crystal & symmetry & functional & result \\
\hline
ScNpMoO$_{6}$ & P4$_{2}$nm & r²SCAN+U & nearest-neighbour Np–O distance 2.08 Å; nearest-neighbour Sc–O distance 2.09 Å; nearest-neighbour Mo–O distance 2.10 Å \\
CsOsWO6 & Imma, No. 74 & r2SCAN & density-of-states mass of conduction electrons 1.0 m0; 300 K effective density of conduction-band states N$_{C}$ 2.6e+19 cm^-3; energy separation to the next conduction band of the same spin 0.15 eV; hole effective mass m$_{p}$* 1.5 m0; density of states effective mass of holes 2.0 m0; VB effective density of states at 300 K 7.2e+19 cm^-3 \\
MnO(SO$_{4}$) & Pnma & r²SCAN+U & average QTAIM charge of Mn 2.10 e; average QTAIM charge of S 4.11 e; average QTAIM charge of O -1.24 e \\
Sr$_{6}$Sc$_{2}$Al$_{4}$O$_{15}$ & C2 & r2SCAN & C$_{44}$ 75.5 GPa; C$_{55}$ 79.9 GPa; C$_{66}$ 61.4 GPa; C$_{15}$ -3.3 GPa; C$_{25}$ 3.2 GPa; C$_{35}$ -2.1 GPa \\
TiNiRhSn & F$\bar{4}$3m & r2SCAN & ω$_{p}$ 3.29 eV; rms Fermi velocity ⟨v_F²⟩^(1/2) 2.69 ×10⁵ m/s; ρ$_{0}$ × λ 12.7 ×10⁻¹⁶ Ω m² \\
Y$_{3}$Ir$_{2}$Si$_{4}$ & C2/m & r2SCAN & ρλ product along the least favorable axis 38.2 ×10⁻¹⁶ Ω m² \\
C$_{3}$HAg$_{2}$N$_{3}$O$_{3}$ & C2/c & r²SCAN+rVV10 shifted to the HSE06 gap & direct absorption edge (α = 1 μm⁻¹) 3.72 eV; calculated absorption onset relative to the band gap 0.04 eV; direct absorption edge (α = 10 μm⁻¹) 3.73 eV; coefficient of direct absorption for 589 nm light 0.00 per μm; theoretical maximum power conversion efficiency of a 0.5 μm thick solar cell from direct absorption 0.5 % \\
Pd$_{3}$Sb & I4/mmm & r2SCAN & L* value 84; CIELAB red-green coordinate a* -1; b* coordinate in CIELAB colour space 4; chroma (C*$_{ab}$) 4 \\
Na$_{2}$FeO$_{4}$ & Cmcm & r²SCAN+U & electron effective mass 5.40 m0 \\
TaGeSi & P4/nmm & r2SCAN & Si–Si nearest-neighbor distance 2.44 Å; nearest-neighbour Ta–Si distance 2.65 Å; nearest-neighbour Ta–Ge distance 2.75 Å \\
MgAu$_{5}$Bi & P4/mmm & r2SCAN & L* value 89; CIELAB red-green coordinate a* 0.00; b* coordinate in CIELAB colour space 7; chroma (C*$_{ab}$) 7 \\
Ta$_{6}$Nb$_{3}$Mo & P2$_{1}$/m & r2SCAN & partial DOS of Ta 5d states at E$_{F}$ per eV and Ta atom 0.97; partial DOS of Nb 4d states at E$_{F}$ per eV and Nb atom 1.08; partial DOS of Mo 4d states at E$_{F}$ per eV and Mo atom 0.67 \\